Within DFT-r2SCAN, the intermetallic MgHf2Zn3(100) surface (P4/mmm, tetragonal) (MgHf2 termination above 3 Zn and, on the other side, 3 Zn termination above MgHf2) is found to have a mean surface energy of 1.72 J/m² and a mean tensile surface stress averaged over directions of 1.8 N/m.
the Zr6CO(10-10) surface (R32, rhombohedral) (Zr6CO termination above Zr6CO) was studied in DFT-r2SCAN, where its surface energy equals 1.99 J/m².